Simulation summary

theta-aluminum oxide, oxygen-site nitrogen (N_O), on the O site with 3 Al neighbours at a mean 1.79 Å, net spin 0 μB at charge +1 and 1 μB at charge 0 by HSE06 + one-dimensional multiphonon theory (remark: a lower electronic state was found; from an extrapolated curve; such values missed their lab check badly, and real capture can be far faster) => electron capture cross-section σn at 300 K via direct multiphonon emission, defect charge q = +1 before capture 1.5e-14 cm², electron capture cross-section σn at 150 K via direct multiphonon emission, defect charge q = +1 before capture 2.8e-14 cm², electron capture cross-section σn at 450 K via direct multiphonon emission, defect charge q = +1 before capture 1.1e-14 cm², direct multiphonon electron capture coefficient at 300 K for the defect in charge state +1 2.8e-07 cm³/s, activation energy of the electron capture cross-section near 300 K, charge state +1 -0.02 eV
GaAs (gallium(III) arsenide), pair made of arsenic-site selenium and an arsenic vacancy (Se_As–V_As), net spin 1 μB at charge +1 and 0 μB at charge 0 by HISS + one-dimensional multiphonon theory with HSE06 coupling (remark: one charge is never the lowest (negative U); one vibration describes it poorly; from an extrapolated curve; such values missed their lab check badly, and real capture can be far faster) => σp (direct multiphonon, 300 K, q = 0) 7e-15 cm²
rutile SnO2 [P42/mnm], Y on Sn's site, net spin 2 μB at charge +1 and 1 μB at charge 0 by HISS + one-dimensional multiphonon theory with HSE06 coupling (remark: other routes probably dominate; such values missed their lab check badly, and real capture can be far faster) => electron capture cross-section σn at 300 K via direct multiphonon emission, defect charge q = +1 before capture 2.7e-24 cm²
CdTe (cadmium telluride), cadmium-site tantalum (Ta_Cd), net spin 1 μB at charge +2 and 2 μB at charge +1 by HSE06 + one-dimensional multiphonon theory (remark: other routes probably dominate; such values missed their lab check badly, and real capture can be far faster) => electron capture cross-section σn at 300 K via direct multiphonon emission, defect charge q = +2 before capture 9.3e-23 cm², electron capture cross-section σn at 450 K via direct multiphonon emission, defect charge q = +2 before capture 1.5e-20 cm², direct multiphonon electron capture coefficient at 300 K for the defect in charge state +2 3.5e-15 cm³/s, activation energy of the electron capture cross-section near 300 K, charge state +2 0.36 eV, σp (direct multiphonon, 300 K, q = +1) 1.4e-22 cm², σp (direct multiphonon, 150 K, q = +1) 1.3e-23 cm²